First-principles data

compound & space group & system & functional & theoretical electronic band gap [eV] \\
\hline
Sr2Pd4P3 & I-4m2, #119 & - & hybrid DFT (HSE06) & 0.0 \\
NiCu6 & P-1, #2 & - & rev-vdW-DF2 & 0.0 \\
MgYPt2 (110) surface & P4/mmm, #123 & 7.3 Å film & DFT (r2SCAN) & 0.0 \\
Y3Co2Ni & P4/mmm, #123 & - & HSE12s & 0.0 \\